Computed values

DFT-PBEsol predicts that Ti2TaO2N (Amm2) has a net spin moment of 0.0 μB per atom. DFT-r2SCAN predicts that Na2TlInSeS3 (R3m) has a net spin moment of 0.0 μB per atom. r²SCAN+U gives TlCu3Ni3Ga(P2O7)4 (P1) (remark: the magnetic order is undecided) a net spin moment of 0.0 μB per atom. r²SCANh gives PbZn15Sn16O48 (R3) a net spin moment of 0.0 μB per atom. HSE06+D3 predicts that cubic Cs3Sb (Fm-3m) has a net spin moment of 0.0 μB per atom. HSE06+D3 gives NaWO2N (P212121) a net spin moment of 0.0 μB per atom. HSE06+D3 predicts that 4H-tin(IV) sulfide (P63mc) has a net spin moment of 0.0 μB per atom. HSEsol gives Ca3Al2O5F2 (I4/mmm) a net spin moment of 0.0 μB per atom.